{"formula": "bare Ta(110)", "case": "reaction Ru(EtCp)2 → C14H17Ru* + H* (by C-H scission; Ru(EtCp)2 = bis(ethylcyclopentadienyl)ruthenium), 1.23 nm² cell", "xc": "r²SCAN+rVV10", "Bader charge of the reacting Ta atom at the transition state [e]": 0.31, "Bader charge of the reacting C atom at the transition state [e]": -0.64, "Bader charge of the reacting H atom at the transition state [e]": -0.22}
{"formula": "clean c-TaN(100), distorted", "case": "reaction MoO2Br2 → MoO2Br* + Br*, 1.54 nm² cell", "xc": "r²SCAN+rVV10", "remark": "a structure isn't fully relaxed; other bonds change too; the ideal slab's distortion is peculiar to this cell", "Bader charge of the reacting Ta atom at the transition state [e]": 2.02, "Bader charge of the reacting Mo atom at the transition state [e]": 1.03, "Bader charge of the reacting Br atom at the transition state [e]": -0.60}